Computed values

Within SCAN, Co7Pt [Fm-3m] (remark: doubtful: it includes the strain energy of another functional's geometry) is found to have an energy of mixing from Co and Pt in the Fm-3m structure of -58.80 meV/atom.